According to r2SCAN, at 300 K with vibrations, Mg$_{3}$Pd$_{2}$AuH$_{3}$ (magnesium palladium gold hydride) in P$\bar{3}$m1 has a r2SCAN volume at 300 K including vibrational effects of 12.43 Å^3/atom.
According to r²SCAN, Li$_{2}$BeH$_{4}$ (lithium beryllium hydride) in Pc has a calculated density of 0.70 g/cm³, a decomposition energy (negative if stable) of 35 meV/atom and a cohesive energy per atom of 2.65 eV atom⁻¹.
At the r2SCAN+D4 level, AgIO4 in I41/a shows a formation energy from the elements of -0.16 eV atom⁻¹.
According to r²SCAN, SrSiF$_{6}$ in Fm$\bar{3}$m has a formation energy from the elements of -3.77 eV atom⁻¹.
According to r2SCAN, for the best-conducting or the mean polarisation, Heusler ScNi$_{2}$Ga has a lowest plasmon excitation energy (polarization-averaged or polarized along the best-conducting direction) of 14.81 eV.
At the r²SCAN level, Li$_{2}$TiN$_{2}$ (lithium titanium nitride) in P$\bar{3}$m1 shows a static relative permittivity of 155.5.
According to r²SCAN, ZrCd in Pmma has a calculated E$_{g}$ of 0.00 eV.
At the r²SCAN level, cubic K$_{2}$Sn$_{2}$O$_{3}$ shows an ω$_{max}$(Γ) without LO-TO splitting of 658 cm⁻¹, a strongest IR peak wavenumber of 531 cm⁻¹, a strongest IR peak intensity normalized to the sum of all IR intensities of 56 %, an IR intensity of the strongest mode of 2891 km/mol per formula unit and a total IR intensity per unit volume of 35.22 km/mol per Å³.
At the r²SCAN level, Sr$_{3}$Au$_{2}$O$_{6}$ (strontium gold oxide) in Pmmm shows a calculated density of 7.19 g/cm³, a decomposition energy (negative if stable) of 30 meV/atom and a cohesive energy per atom of 4.53 eV atom⁻¹.
According to r²SCAN, Ru$_{3}$Al$_{2}$Ge$_{3}$ (ruthenium aluminum germanide) in P$\bar{1}$ has a net magnetization of 0.00 μ_B/atom.
According to r2SCAN+rVV10 with independent particles and HSE06's gap, where absorption reaches 1 per μm, Na2BeTe2 in Ibam (remark: by direct transitions alone, 0.30 eV above the indirect gap) has a threshold energy hν for an absorption coefficient of 1 per micron of 3.28 eV.
At the GGA-PBE level, Pd5InSb in P4/mmm shows a calculated density of 10.27 g/cm³, a decomposition energy (negative if stable) of -14 meV/atom, a cohesive energy per atom of 3.84 eV atom⁻¹ and an electronic DOS g(E$_{F}$) of 0.18 per eV per atom.
At the PBEsol with the coupling to phonons level, Li2Al in Cmcm shows an electronic specific heat coefficient γ of 2.47 mJ/(mol K²).
According to HSE, ZnAlSbSe in R3m has a calculated E$_{g}$ of 0.96 eV.
According to r²SCAN, LaC6 in P63/mmc has a net magnetization of 0.00 μ_B/atom.
At the r2SCAN+rVV10 level, Rb$_{3}$(NO$_{2}$)Br$_{2}$ in P1 shows a pressure dependence of the mean index of refraction d⟨n⟩/dP of 23.89 10⁻³ per GPa, a max. stress optical coefficient (SOC) of 32.7 per TPa, a max. AOFM for longitudinal acoustic waves of 17.79 10⁻¹⁵ s³/kg and a maximum Brillouin figure of merit n⁷p²/(ρv) of 182.4 10⁻⁹ m² s/kg.